DFT results

Task: estimate the LAK on r2SCAN geometries result for a Ga atom (with a share of the trapped electrons; neighbours O at 1.89, 1.89 and 1.91 Å; nearest metal In at 2.73 Å; 1.66 Å from the defect) at an O vacancy (charge 0; the missing O was bonded to 2 In and 1 Ga; nearest metals In at 1.5 Å, Ga at 1.7 Å, In at 2.5 Å, Zn at 3.2 Å and In at 3.5 Å) in amorphous InGaZnO4 of low density (5.53 g/cm³) (remark: such values missed their lab check; a learned potential made the glass).
Answer: gallium-71 quadrupolar coupling C_Q 21.3 MHz and asymmetry parameter η of the electric field gradient tensor 0.55